DFT results

Task: estimate the PBEsol result for the (10-11) face of WRh<sub>3</sub> (P6<sub>3</sub>/mmc) (9.6-Å-thick slab).
Answer: surface energy 3.3 J/m²

Task: estimate the HSEsol result for Ir incorporated on the Cu sublattice in cuprous nitride (Cu<sub>3</sub>N) (Pm-3m) (1/24 substitution) (remark: doubtful: the moment doesn't fit the electron count, so bands are partly filled on this k-mesh).
Answer: calculated gap between filled and empty levels 0.000 eV, net spin moment of the cell 0.998 μB and largest spin moment on one atom 0.708 μB

Q: What does LDA give for a neutral missing Y atom in Y<sub>4</sub>Sn<sub>3</sub> (I-43d) (supercell size: 28 atoms)?
A: The density of states within about 0.4 eV of the Fermi level is 0.589 states/eV per atom.

Task: estimate the r²SCAN result for neutral Ni on the Fe site (next to 3 Fe, 8 Ni and 1 Pd) in Fe<sub>4</sub>PdNi<sub>7</sub> (P-1) (supercell size: 24 atoms).
Answer: density of states within about 0.4 eV of the Fermi level 0.791 states/eV per atom, spin polarisation near the Fermi level -64.94 %, net spin moment of the cell 32.48 μB and largest spin moment on one atom 3.145 μB

Task: estimate the PBEsol result for W<sub>3</sub>Cu<sub>2</sub>Al<sub>4</sub> (C2/m).
Answer: density of states within about 0.4 eV of the Fermi level 0.614 states/eV per atom

Q: What does HSE06 give for Ba<sub>2</sub>Pd<sub>6</sub>GaAs (R-3m) (remark: doubtful: it includes the strain energy of another functional's geometry)?
A: The formation energy is -0.9 eV per atom.

Task: estimate the HSE06 result for a neutral Ti vacancy (site 2 of 3) in Ti5In6 (Immm) (33-atom cell).
Answer: density of states within about 0.4 eV of the Fermi level 0.495 states/eV per atom

Task: estimate the HSE12s result for a neutral missing Sb atom (next to 10 Ti) in Ti<sub>10</sub>AuSb<sub>5</sub> (C2) (supercell size: 32 atoms).
Answer: density of states within about 0.4 eV of the Fermi level 0.601 states/eV per atom

Q: What does r²SCAN give for P substituting for Te (site 2 of 2) in Zn5Te2SSe2 (P1) (16.7% P)?
A: The lattice constant a is 5.725 Å, the lattice constant b is 7.014 Å, the lattice constant c is 7.040 Å, the mean distance from the doped site to its 4 nearest neighbours is 2.314 Å and the change in volume per atom is -2.457 %.

Q: What does r²SCAN give for Ca substituting for V in Zn3V2O8 (Cmce) (1 in 4) (remark: doubtful)?
A: The net spin moment of the cell is 3 μB and the largest spin moment on one atom is 0.762 μB.

Q: What does HSEsol give for the (010) face of TaNi<sub>4</sub>Ga (C2/m) (3.9-Å-thick slab) (remark: doubtful: it includes the strain energy of another functional's geometry)?
A: The surface energy is 2.7 J/m².

Q: What does r2SCAN+SOC give for the (110) face of Nb<sub>5</sub>Mo<sub>4</sub>Ru (P4/mmm) (9.0-Å-thick slab) (remark: doubtful: it includes the strain energy of another functional's geometry)?
A: The surface energy is 2.7 J/m².

Task: estimate the LDA result for a two-dimensional (2D) nanosheet of cuprous iodide (CuI).
Answer: ionization energy 5.0 eV

Task: estimate the r2SCAN+SOC result for LaRhPd<sub>2</sub>Al<sub>4</sub> (R-3m).
Answer: density of states within about 0.4 eV of the Fermi level 0.445 states/eV per atom

Task: estimate the optB88-vdW result for a neutral missing Cl atom in a sheet of CaO<sub>4</sub>Cl<sub>2</sub> (supercell size: 28 atoms).
Answer: calculated widest gap near the Fermi level 1.025 eV and calculated gap between filled and empty levels 0.557 eV

Task: estimate the PBEsol result for Sb incorporated on the Ti sublattice in Tl<sub>3</sub>TiOF<sub>5</sub> (P1) (1/4 substitution) (remark: doubtful: differences from other cells or methods may come from unequal k-meshes, smearings or other settings).
Answer: largest spin moment on one atom 0.164 μB